DFT results

## bixbyite indium oxide, interstitial oxygen, charge +1, spin 1/2, about C1 symmetry, nucleus: In with 6 O at 2.16 to 2.23 Å, 4.69 Å from the atom with the most spin
DD-PBE0 on HSE06 geometries results
remark: the isotropic part lacks core polarization
¹¹⁵In isotropic hyperfine constant: -4.67 MHz
axial component of the ¹¹⁵In hyperfine tensor, (A∥ − a_iso)/2: 0.39 MHz

## cubic indium phosphide (space group F-43m, no. 216), interstitial phosphorus, charge +2, spin 1/2, about C3v symmetry, nucleus: In with 5 P at 2.50 to 2.91 Å, 2.91 Å from the atom with the most spin, mean of 3 alike
DD-PBE0 on HSE06 geometries results
remark: this charge is never the stable one; the isotropic part lacks core polarization
¹¹⁵In isotropic hyperfine constant: 86.5 MHz
axial component of the ¹¹⁵In hyperfine tensor, (A∥ − a_iso)/2: -1.15 MHz

## diamond cubic silicon, indium–indium complex (In(Si)–In(Si)), charge -1, spin 1/2, about D3d symmetry, nucleus: In with 3 Si at 2.51 Å and 1 In at 2.78 Å, part of the defect and with the most spin, mean of 2 alike
r²SCAN on HSE06 geometries results
remark: the isotropic part lacks core polarization; in a test radical the isotropic part was over 25% off the all-electron value
¹¹⁵In isotropic hyperfine constant: 16.0 MHz
axial component of the ¹¹⁵In hyperfine tensor, (A∥ − a_iso)/2: 134 MHz

## IGZO (space group P2/m, no. 10), manganese-for-gallium substitution, Ga and Zn ordered in rows, charge +1, spin 3/2, about Cs symmetry, nucleus: In with 6 O at 2.13 to 2.26 Å, 3.62 Å from the atom with the most spin, mean of 2 alike
r²SCAN on HSE06 geometries results
remark: the isotropic part lacks core polarization
¹¹⁵In isotropic hyperfine constant: 11.4 MHz
axial component of the ¹¹⁵In hyperfine tensor, (A∥ − a_iso)/2: 1.02 MHz

## wurtzite zinc oxide (space group P63mc, no. 186), indium–vacancy complex (In(Zn)–V(Zn)), charge +1, spin 1, about Cs symmetry, nucleus: In with 4 O at 1.99 to 2.14 Å, part of the defect, 4.57 Å from the atom with the most spin
DD-PBE0 on HSE06 geometries results
remark: the isotropic part lacks core polarization
¹¹⁵In isotropic hyperfine constant: -5.90 MHz
axial component of the ¹¹⁵In hyperfine tensor, (A∥ − a_iso)/2: 0.13 MHz